r2SCAN meta-GGA gives a Ga atom (bonded to 4 O; 2.90 Å from the defect) at interstitial H (charge -1; as H on metal; nearest metals In at 1.8 Å, Zn at 2.0 Å, In at 2.8 Å, Ga at 2.9 Å and Zn at 3.2 Å) in amorphous In-Ga-Zn oxide (In:Ga:Zn = 1:3:2) (remark: such values missed their lab check; a learned potential made the glass; usually not the lowest form at this charge) a C_Q(⁷¹Ga) of 12.3 MHz and a η<sub>Q</sub> of 0.27.